Calculated properties

According to optB88-vdW//rev-vdW-DF2, the Ru(CH₃)(CO) adsorbate on Ru(0001) (remark: the same calculation in rev-vdW-DF2 missed its lab check; some starts fell apart, so it may be short-lived) has a formation energy taking Ru(s), CH₄(g), H₂O(g) and H₂(g) as the reference states of 2.10 eV. At the HSE06 level, a-InGaZnO (In:Ga:Zn = 2:1:2) with one O atom replaced by N (at an O site originally bonded to Ga at 1.80 Å, Zn at 1.96 Å, In at 2.10 Å) (remark: a learned potential made the glass; not checked against measurements, and a related check on crystals missed; a single hole may be bound too weakly; one site in one model) shows an E_CBM - E(+/0) of 1.19 eV, an E_CBM - E(0/-) of 0.51 eV, an E(+/0) - E_VBM of 1.07 eV and an E(0/-) - E_VBM of 1.75 eV.